Computed values

MnS2 [Pa-3], (001) surface, 5.4 Å film | r2SCAN meta-GGA (remark: doubtful: it includes the strain energy of another functional's geometry) | surface energy: 0.35 J/m²
SrTiO3 [R3m], Fe substituting for Ti, 1 in 7 | r2SCAN+rVV10 (remark: doubtful) | substitution energy: 6.53 eV
IrPtAl3 [P3m1] | MACE-MPA-0 (machine-learned potential) | formation energy: -0.92 eV per atom
Ni [Fm-3m], (110) surface, 7.3 Å film | GGA-PBEsol | density of states within about 0.2 eV of the Fermi level: 1.774 states/eV per atom | spin polarisation near the Fermi level: -83.08 % | largest spin moment on one atom: 0.747 μB
orthorhombic PtNiSi₂ [Pmc2₁, #26], substitutional cobalt impurity at the nickel site, site fraction 1/8 | MACE-MPA-0 (machine-learned potential) | substitution energy: -0.23 eV
monoclinic ordered Ga₀.₅Al₀.₅P [Pm, #6], neutral gallium vacancy (site 3 of 3), vs. pure elements, 24 atoms/cell | SevenNet-0+D3(BJ) (machine-learned potential) | formation energy: 3.02 eV
Sr2Ca2SiGe [Pmn21], (100) surface, 4.9 Å film | GGA-PBEsol | surface energy: 0.59 J/m²
TiCoCu2 [Pmmm] | revPBE | density of states within about 0.2 eV of the Fermi level: 0.609 states/eV per atom | mean Fermi velocity: 3.227 10⁵ m/s | spin polarisation near the Fermi level: -18.25 % | largest spin moment on one atom: 0.652 μB
CrB-type CaSi [Cmcm], (001) surface, 7.7 Å film | GGA-PBEsol | mean distance to the nearest neighbour: 2.728 Å | distance between the film's outermost nuclei: 6.207 Å | shortest distance between two atoms: 2.363 Å
Ag4WO4 [I4/mmm] | revTPSS (remark: doubtful) | hole mass (harmonic mean over directions): 0.354 m_e
CaPbHfTiO6 [Pm] | MACE-MPA-0 (machine-learned potential) | formation energy: -2.98 eV per atom
SrLaI4, (001) film, about 9 Å thick | GGA-PBE | calculated band gap: 0.00 eV
rhombohedral Sb₂Se₂Te [R3m, #160], atomically thin sheet, 1 monolayer | PBE+D3(BJ) (remark: doubtful) | ionization energy: 5.43 eV
cubic NaLiSe [F4̄3m, #216] | SCAN (remark: doubtful: it includes the strain energy of another functional's geometry) | formation energy: -1.28 eV per atom
4H-Cu(0001) [P6₃/mmc, #194], film thickness 10.3 Å | GGA-PBEsol | surface energy: 1.61 J/m²; vs experiment: Cu (Fm-3m): mean surface energy 1.6 J/m² (just below melting point, approximate)
monoclinic Ag₂InSn [P2₁/m, #11] | GGA-PBEsol | shortest distance between two atoms: 2.874 Å
Nb [I4/mmm], neutral Nb interstitial, under +1.5% of biaxial strain in the (001) plane, 32-atom cell | GGA-PBEsol | density of states within about 0.4 eV of the Fermi level: 1.085 states/eV per atom
orthorhombic Bi₂Se₃(010) [Pnma, #62], film thickness 4.1 Å | GGA-PBEsol | ionization energy: 5.64 eV
monoclinic ordered MoS₁.₅Se₀.₅ [P2₁/m, #11], atomically thin sheet, 2 layers thick | r2SCAN+D3(BJ) | mean distance to the nearest neighbour: 2.419 Å | height between the outermost atoms: 9.569 Å | mean spacing of the layers: 6.209 Å
rhombohedral SnSb₂Te₄ [R3̄m, #166], atomically thin sheet, 2 layers thick | rev-vdW-DF2 | ionization energy: 4.87 eV
monoclinic Mg₂CdHgI₈ [Pm, #6] | revPBE+D3 (remark: doubtful) | hole mass (harmonic mean over directions): 1.325 m_e
monoclinic Fe₂Ni(100) [C2/m, #12], film thickness 6.1 Å | GGA-PBEsol | mean distance to the nearest neighbour: 2.431 Å | distance between the film's outermost nuclei: 4.198 Å | shortest distance between two atoms: 2.423 Å
monoclinic ZnSnO₃(100) [C2/m, #12], film thickness 6.3 Å | rigid-ion Morse (force field) | surface energy: 1.00 J/m²
γ-Ge₃N₄, substitutional sulfur impurity at the nitrogen site, site fraction 1/16 | r2SCAN+D3(BJ)-ATM (remark: doubtful: it includes the strain energy of another functional's geometry) | substitution energy: 2.88 eV
TiCu [P4/mmm], (110) surface, 7.4 Å film | DFT-LDA | mean distance to the nearest neighbour: 2.557 Å | distance between the film's outermost nuclei: 5.675 Å | shortest distance between two atoms: 2.499 Å
triclinic Na₈SnGeO₆ [P1, #1] | GGA-PBE (remark: doubtful: it includes the strain energy of another functional's geometry) | formation energy: -1.41 eV per atom
rhombohedral HfTaC₂(112̄0) [R3̄m, #166], film thickness 8.0 Å | GGA-PBEsol | mean distance to the nearest neighbour: 2.159 Å | distance between the film's outermost nuclei: 6.312 Å | shortest distance between two atoms: 2.068 Å
orthorhombic PdPt₅Ge₃(010) [Amm2, #38], film thickness 5.9 Å | DFT-LDA (remark: doubtful: it includes the strain energy of another functional's geometry) | surface energy: 1.86 J/m²
monoclinic ordered Pt₂Ge₀.₅Si₀.₅ [C2/m, #12], substitutional gallium impurity at the silicon site, site fraction 1/4 | revPBE (remark: doubtful: it includes the strain energy of another functional's geometry) | substitution energy: 0.68 eV
Hf2CN [P2/m], neutral Hf vacancy (site 4 of 4), 24-atom cell, from the pure elements | SevenNet-l3i5 (machine-learned potential) | formation energy: 5.53 eV
orthorhombic Zr₄CN₃ [Pmmm, #47], neutral carbon vacancy, vs. pure elements, 32 atoms/cell | GGA-PBE | formation energy: 1.65 eV
HfWNi₄, slab cut parallel to the (100) plane, film thickness ca. 8 Å, Miller indices {001} in the underlying tetragonal lattice, Co substitution at the outermost Ni positions | GGA-PBEsol | work function: 4.55 eV